First-principles data

DD-r2SCANH run on monoclinic LiAs3O8 (C2/m, no. 12), under biaxial strain of +1.5% in the (001) plane finished: calculated Eg^dir = 4.146 eV